Calculated properties

## gallium mononitride, In_Ga-Ca_Ga complex, charge +1, spin 1, about Cs symmetry, nucleus: Ga with 4 N at 1.93 to 1.95 Å, 4.67 Å from the atom with the most spin, mean of 2 alike
hybrid DFT (HSE06) results
net spin on the atom (in its Voronoi cell): 0.004 electrons
net p spin on the atom (in its PAW sphere): 0.004 electrons
net d spin on the atom (in its PAW sphere): 0.002 electrons

## amorphous HfO2 with 6.7 OH per nm², surface O atom (bonded to H and Hf, and to Mo of the adsorbate; 0.1 Å below the adsorbate-free surface's top heavy atom; one of 2 alike) beside intact adsorbed Mo(NMe2)4, coverage 0.84 per nm²
PBEsol ΔSCF on r²SCAN+rVV10 geometries results
remark: its lab check passed, but had no case like this; one small patch, and a learned potential made the glass; a lower magnetic state wasn't used; at best metastable, as a reacted form is lower
core-level O 1s binding energy (from the vacuum level of the adsorbate-free surface, calibrated to one measured line): 536.03 eV
core-level O 1s binding-energy shift (relative to the substrate's own line): 1.52 eV

## gas-phase ion-pair formation e⁻ + SiMe3(NHtBu) → SiMe3⁻ + NHtBu⁺ (rearranged) + e⁻
CCSD(T)//ωB97X-D3(BJ) results
remark: not checked against measurements
thermochemical threshold energy at 0 K: 8.53 eV

## rutile tin(IV) oxide in P4_2/mnm, Os_Sn, overall spin moment 0 μB when the defect charge is +2, 1 μB when it is +1, metastable arrangement when it is +1
DFT (r2SCAN) results
mass-weighted displacement ΔQ between the charge states (+2/+1): 1.40 amu^½ Å
largest displacement of an atom between the charge states (+2/+1): 0.07 Å

## vapor-phase conversion of Co(CH2CHCH2)(CO)2 into CoH(CH2CHCH2)(CH3)(CO)2 via CH4 oxidative addition
PW6B95-D3(BJ)//ωB97X-D3(BJ) results
remark: the same calculation in ωB97M-V missed its lab check on transition metals' reaction enthalpies; a species has a lower, rearranged form; the path may end in a higher isomer of the product
reaction enthalpy at 298 K: 123.2 kJ/mol

## cubic cobalt disilicide in Fm-3m, F bound to the Co vacancy, F neighboring 2 Si, incl. Co vacancy formation, μ_F from HF with H2 as product, μ_Co from pure Co
DFT (r2SCAN) results
remark: not checked against measurements
solution energy (without zero-point energy): 2.95 eV
solution energy (with zero-point energy): 2.88 eV

## β-trisilicon tetranitride, Ir_Si, charge -1, spin 1, about Cs symmetry, nucleus: Si with 4 N at 1.66 to 1.73 Å, 3.17 Å from the atom with the most spin
PBEsol on HSE06 geometries results
remark: the ground state is unsure; the isotropic part lacks core polarization
isotropic ²⁹Si hyperfine coupling a: -3.41 MHz
axial ²⁹Si hyperfine coupling b (A∥ = a + 2b): 0.72 MHz

## gas-phase insertion MoHCp(CO)3 + SiF2 → Mo(SiHF2)Cp(CO)3
ωB97X-D3(BJ) results
Hirshfeld charge on the Mo in the product: 0.28 e
Hirshfeld charge on the Si in the product: 0.31 e

## (0001)-cut slab of B4 (wurtzite, P63mc) AlN with 6 cationic layers and vacuum on both sides, 2×2 slab, positive and negative faces covered with OH⁻ and H⁺, respectively, at 1 per 33 Å² each
LDA on r²SCAN+rVV10 geometries results
remark: not checked against measurements; unsure, as the film's gap is nearly or fully closed in r2SCAN+rVV10; includes the effect of the field from its faces' net charge; it may have no barrier to the lower form; only metastable
excess energy per surface area (mean of both faces, relative to the crystal and free H2O at 0 K): 2.191 J/m²
energy relative to the bulk wurtzite (P63mc) phase and free H2O at 0 K: 379.9 meV per cation

## amorphous mixed oxide of indium, gallium and zinc in the atomic proportions 1:4:1, O vacancy holding two H (charge 0)
DFT (r2SCAN) results
remark: not checked against measurements; a learned potential made the glass; with the core hole its sign may differ; some sites include a lasting rearrangement of the glass
initial-state O 1s binding-energy shift (averaged over the O within 4 Å of the defect, relative to the same atoms without it, mean over 8 sites): 0.02 eV
initial-state O 1s binding-energy shift (averaged over the O within 4 Å of the defect, relative to the same atoms without it, lowest of 8 sites): -0.06 eV
initial-state O 1s binding-energy shift (averaged over the O within 4 Å of the defect, relative to the same atoms without it, highest of 8 sites): 0.09 eV
scatter (1σ) of the initial-state O 1s binding-energy shift (among 8 sites, each averaged over the O within 4 Å of the defect, relative to the same atoms without it): 0.05 eV

## SiClCH3(ads) → SiCH3(ads) + Cl(ads) on HfSi(210) (Si termination, b < c < a setting)
rev-vdW-DF2 results
remark: the saddle has no imaginary mode on a rigid slab
Si-Cl distance in the transition state (breaking bond): 2.80 Å
net Bader charge on the adsorbate in the transition state: -0.66 e
zero-point correction to the forward barrier: -0.01 eV

## otherwise uncovered (11-20) surface of InN, reaction NH3(g) + H* → NH2* + H2(g) (exchange with a surface group; the molecule's H atom bonds to the surface group's H atom, and the rest of the molecule stays on the surface) at a surface In atom, 1.40 nm² simulation cell
r²SCAN+rVV10 results
remark: not checked against measurements; a higher saddle may lie on the way; a lower path may exist; the barrier may be largely the molecule's release from another site; the saddle covers only a later part of the step; the saddle covers only part of the step
reverse barrier (from the adsorbed products): 0.08 eV